Simulation summary

[r²SCAN with spin–orbit coupling] K3Nb(O2)4 (I-42m), electrons: Seebeck coefficient α for a doping density of 1e+18/cm³ at room temperature = -626 uV/K, Seebeck coefficient α for a doping density of 1e+19/cm³ at room temperature = -429 uV/K, Seebeck coefficient α for a doping density of 1e+20/cm³ at room temperature = -237 uV/K, Seebeck coefficient α for a doping density of 1e+21/cm³ at room temperature = -81 uV/K
[HSE06 with spin–orbit coupling] Bi2O2S (P-3m1), holes: Seebeck coefficient α for a doping density of 1e+18/cm³ at room temperature = 571 uV/K, Seebeck coefficient α for a doping density of 1e+19/cm³ at room temperature = 374 uV/K, Seebeck coefficient α for a doping density of 1e+20/cm³ at room temperature = 197 uV/K, Seebeck coefficient α for a doping density of 1e+21/cm³ at room temperature = 92 uV/K
[HSE06 with spin–orbit coupling] orthorhombic ordered Cd0.2Zn0.8Te0.8Se0.2 (Imm2), p-type transport: Seebeck coefficient α for a doping density of 1e+18/cm³ at room temperature = 423 uV/K, Seebeck coefficient α for a doping density of 1e+19/cm³ at room temperature = 242 uV/K, Seebeck coefficient α for a doping density of 1e+20/cm³ at room temperature = 108 uV/K, Seebeck coefficient α for a doping density of 1e+21/cm³ at room temperature = 26 uV/K
[r²SCAN with spin–orbit coupling] tetragonal BaSr2AsN (P4/mmm), p-type transport (remark: The undoped crystal's own electrons and holes change the coefficient by 10 μV/K or more up to 10¹⁹ per cm³ at 300 K, up to 10²⁰ at 600 K and up to 10²⁰ at 900 K, and the second set's often at heavier doping and lower temperature too. Those values, of which some even have their sign reversed, hang on the gap, and on giving electrons and holes the same relaxation time. r2SCAN usually makes a gap too narrow. HSE06 gives these bands a gap of 0.50 eV): Seebeck coefficient α for a doping density of 1e+18/cm³ at room temperature = 10 uV/K, Seebeck coefficient α for a doping density of 1e+19/cm³ at room temperature = 205 uV/K, Seebeck coefficient α for a doping density of 1e+20/cm³ at room temperature = 102 uV/K, Seebeck coefficient α for a doping density of 1e+21/cm³ at room temperature = 50 uV/K
[r²SCAN with spin–orbit coupling] orthorhombic BaCa2PdO5 (Immm), p-type transport (remark: The undoped crystal's own electrons and holes change the coefficient by 10 μV/K or more up to 10²⁰ per cm³ at 300 K, up to 10²¹ at 600 K and up to 10²¹ at 900 K, and the second set's often at heavier doping and lower temperature too. Those values, of which some even have their sign reversed, hang on the overlap, and on giving electrons and holes the same relaxation time. r2SCAN can close a real gap. HSE06 gives these bands a gap of 1.29 eV): Seebeck coefficient α for a doping density of 1e+18/cm³ at room temperature = -91 uV/K, Seebeck coefficient α for a doping density of 1e+19/cm³ at room temperature = -83 uV/K, Seebeck coefficient α for a doping density of 1e+20/cm³ at room temperature = -3 uV/K, Seebeck coefficient α for a doping density of 1e+21/cm³ at room temperature = 63 uV/K
[r²SCAN with spin–orbit coupling] Ba3SiO (Imma), holes (remark: The undoped crystal's own electrons and holes change the coefficient by 10 μV/K or more up to 10¹⁸ per cm³ at 300 K, up to 10¹⁹ at 600 K and up to 10²⁰ at 900 K, and the second set's often at heavier doping and lower temperature too. Those values hang on the gap, and on giving electrons and holes the same relaxation time. r2SCAN usually makes a gap too narrow. HSE06 gives these bands a gap of 0.34 eV): Seebeck coefficient α for a doping density of 1e+18/cm³ at room temperature = 355 uV/K, Seebeck coefficient α for a doping density of 1e+19/cm³ at room temperature = 192 uV/K, Seebeck coefficient α for a doping density of 1e+20/cm³ at room temperature = 93 uV/K, Seebeck coefficient α for a doping density of 1e+21/cm³ at room temperature = 51 uV/K
[r²SCAN with spin–orbit coupling] MgIn2SnO6 (R3), holes: Seebeck coefficient α for a doping density of 1e+18/cm³ at room temperature = 760 uV/K, Seebeck coefficient α for a doping density of 1e+19/cm³ at room temperature = 561 uV/K, Seebeck coefficient α for a doping density of 1e+20/cm³ at room temperature = 363 uV/K, Seebeck coefficient α for a doping density of 1e+21/cm³ at room temperature = 170 uV/K
[r²SCAN with spin–orbit coupling] rhombohedral Zn2ScSbO6 (R3), conduction-band electrons: Seebeck coefficient α for a doping density of 1e+18/cm³ at room temperature = -357 uV/K, Seebeck coefficient α for a doping density of 1e+19/cm³ at room temperature = -171 uV/K, Seebeck coefficient α for a doping density of 1e+20/cm³ at room temperature = -49 uV/K
[HSE06 with spin–orbit coupling] triclinic C6H6KNaO7 (P-1), conduction-band electrons (remark: The electrons are so heavy that they may hop rather than move in bands, which the calculation assumes): Seebeck coefficient α for a doping density of 1e+18/cm³ at room temperature = -707 uV/K, Seebeck coefficient α for a doping density of 1e+19/cm³ at room temperature = -508 uV/K, Seebeck coefficient α for a doping density of 1e+20/cm³ at room temperature = -310 uV/K, Seebeck coefficient α for a doping density of 1e+21/cm³ at room temperature = -114 uV/K
[r²SCAN with spin–orbit coupling] hexagonal ZrS2 (P6_3mc), p-type transport (remark: The undoped crystal's own electrons and holes change the coefficient by 10 μV/K or more up to 10¹⁸ per cm³ at 900 K, and the second set's often at heavier doping and lower temperature too. Those values hang on the gap, and on giving electrons and holes the same relaxation time. r2SCAN usually makes a gap too narrow. HSE06 gives these bands a gap of 1.77 eV): Seebeck coefficient α for a doping density of 1e+18/cm³ at room temperature = 594 uV/K, Seebeck coefficient α for a doping density of 1e+19/cm³ at room temperature = 395 uV/K, Seebeck coefficient α for a doping density of 1e+20/cm³ at room temperature = 197 uV/K, Seebeck coefficient α for a doping density of 1e+21/cm³ at room temperature = 53 uV/K
[r²SCAN with spin–orbit coupling] orthorhombic Na2PtS2 (Cmc2_1), p-type transport (remark: The undoped crystal's own electrons and holes change the coefficient by 10 μV/K or more up to 10¹⁸ per cm³ at 900 K, and the second set's often at heavier doping and lower temperature too. Those values hang on the gap, and on giving electrons and holes the same relaxation time. r2SCAN usually makes a gap too narrow. HSE06 gives these bands a gap of 2.26 eV): Seebeck coefficient α for a doping density of 1e+18/cm³ at room temperature = 731 uV/K, Seebeck coefficient α for a doping density of 1e+19/cm³ at room temperature = 533 uV/K, Seebeck coefficient α for a doping density of 1e+20/cm³ at room temperature = 338 uV/K, Seebeck coefficient α for a doping density of 1e+21/cm³ at room temperature = 152 uV/K
[r²SCAN with spin–orbit coupling] Rb3Ta(O2)4 (I-42m), electrons: Seebeck coefficient α for a doping density of 1e+18/cm³ at room temperature = -612 uV/K, Seebeck coefficient α for a doping density of 1e+19/cm³ at room temperature = -414 uV/K, Seebeck coefficient α for a doping density of 1e+20/cm³ at room temperature = -224 uV/K, Seebeck coefficient α for a doping density of 1e+21/cm³ at room temperature = -78 uV/K
[r²SCAN with spin–orbit coupling] orthorhombic CsAlH4, p-type transport (remark: The holes are so heavy that they may hop rather than move in bands, which the calculation assumes): Seebeck coefficient α for a doping density of 1e+18/cm³ at room temperature = 784 uV/K, Seebeck coefficient α for a doping density of 1e+19/cm³ at room temperature = 585 uV/K, Seebeck coefficient α for a doping density of 1e+20/cm³ at room temperature = 387 uV/K, Seebeck coefficient α for a doping density of 1e+21/cm³ at room temperature = 190 uV/K
[HSE06 with spin–orbit coupling] monoclinic ordered CuAlTe1.5S0.5 (C2), p-type transport: Seebeck coefficient α for a doping density of 1e+18/cm³ at room temperature = 411 uV/K, Seebeck coefficient α for a doping density of 1e+19/cm³ at room temperature = 226 uV/K, Seebeck coefficient α for a doping density of 1e+20/cm³ at room temperature = 110 uV/K, Seebeck coefficient α for a doping density of 1e+21/cm³ at room temperature = 54 uV/K
[r²SCAN with spin–orbit coupling] rhombohedral ErHCl (R-3m), conduction-band electrons (remark: The undoped crystal's own electrons and holes change the coefficient by 10 μV/K or more up to 10²¹ per cm³ at 300 K, up to 10²¹ at 600 K and up to 10²¹ at 900 K, and the second set's often at heavier doping and lower temperature too. Those values hang on the overlap, and on giving electrons and holes the same relaxation time. r2SCAN can close a real gap. In the DFT code and without spin-orbit coupling, HSE06 gives these bands no gap): Seebeck coefficient α for a doping density of 1e+18/cm³ at room temperature = -23 uV/K, Seebeck coefficient α for a doping density of 1e+19/cm³ at room temperature = -23 uV/K, Seebeck coefficient α for a doping density of 1e+20/cm³ at room temperature = -24 uV/K, Seebeck coefficient α for a doping density of 1e+21/cm³ at room temperature = -22 uV/K
[r²SCAN with spin–orbit coupling] hexagonal BaZrSi3O9 (P-6c2), conduction-band electrons: Seebeck coefficient α for a doping density of 1e+18/cm³ at room temperature = -687 uV/K, Seebeck coefficient α for a doping density of 1e+19/cm³ at room temperature = -489 uV/K, Seebeck coefficient α for a doping density of 1e+20/cm³ at room temperature = -292 uV/K, Seebeck coefficient α for a doping density of 1e+21/cm³ at room temperature = -98 uV/K